First-principles data

HSE06 ΔSCF on r²SCAN+rVV10 geometries run on α-cristobalite SiO2(101) with 4.9 single silanols per nm², surface O atom (bonded to H and Si, and to Ta of the adsorbate; donating an H bond to O; level with the adsorbate-free surface's top heavy atom) beside the adsorbed product of the step Ta-O-H* + Hf(NMe2)4 → Ta-O-Hf(NMe2)3* + HNMe2 (earlier: TaCl5 binds at O-H and loses Cl as HCl, then H2O replaces the grafted group's Cl with OH, releasing HCl (four times)), coverage 0.61 per nm² (remark: its lab check passed, but had no case like this; the product may have lower forms) finished: O 1s XPS binding energy referred to the vacuum level of the surface before adsorption and calibrated to a single measured peak = 538.48 eV, O 1s binding energy shift relative to the substrate peak = 0.52 eV